Computed values

crystal; space group; system; functional; result
Li2Mg2Hg3Al2S9(111) surface; P1, #1; -; r2SCAN+rVV10; surface energy 0.65 J/m2
W7Te12S14; P3, #143; -; r2SCAN meta-GGA; net moment 0.00 μB/atom
Cu2Ga2W3MoO16; P1, #1; -; HSEsol; calculated band gap 1.76 eV
YCuMg3S5; Cmcm, #63; -; r2SCAN meta-GGA; "shear modulus 29 GPa; Young's modulus 78 GPa"
Zr6Pb2C3Bi4; C2/m, #12; -; SCAN; net moment 0.00 μB/atom
Ga2Ti2O7; P21/c; -; HSE06 hybrid DFT; "calculated least direct gap 5.24 eV; calculated band gap with spin-orbit coupling 5.21 eV; density 4.13 g/cm³; energy above competing phases 81 meV/atom"
SrAu; Cmcm; -; r2SCAN+rVV10; energy of formation -0.78 eV/atom
ZrF2(0001) surface; P6_3/mmc, #194; -; r2SCAN+D4; surface energy 0.11 J/m2
K4Mg2SiAs4; I-42m, #121; -; r2SCAN+rVV10; "shear modulus 15 GPa; Young's modulus 38 GPa"
Ba9Sc2Hf6O23F2; I4/mmm; -; r2SCAN meta-GGA; "mean surface energy of the equilibrium shape 0.61 J/m²; share of the equilibrium shape on its main form of face 64 %; flatness of the equilibrium shape 3.62; elongation of the equilibrium shape 1; sphericity of the equilibrium shape 0.67; formation energy of a 5 nm particle -3.552 eV per atom"
W4Pt2C3; P6_3/mmc, #194; -; r2SCAN meta-GGA; energy of formation -0.18 eV/atom
Ti2NbAl3; Cmmm; (100) surface; r2SCAN meta-GGA; work function 4.07 eV